Task: estimate the r²SCAN+rVV10 result for a surface O atom (bonded to Si, and to Si of the adsorbate; 0.4 Å below the adsorbate-free surface's top heavy atom) beside the adsorbed product of the step O-Si(OEt)3* + H2O → O-Si(OH)(OEt)2* + EtOH (earlier: Si(OEt)4 binds at O-H and loses OEt as EtOH) on am-SiO₂ with a surface OH concentration of 4.1 per nm² (adsorbed at an areal density of 0.69/nm²) (remark: one small patch, and a learned potential made the glass; the surface is metastable, as it has a lower form; the product may have lower forms).
Answer: bond length O-Si 1.61 Å and bond length O-Si (to the adsorbate) 1.64 Å